First-principles data

Calculations on Rb$_{3}$OI (space group Pm$\bar{3}$m) with revTPSS yield an E$_{form}$ of -1.3 eV per atom.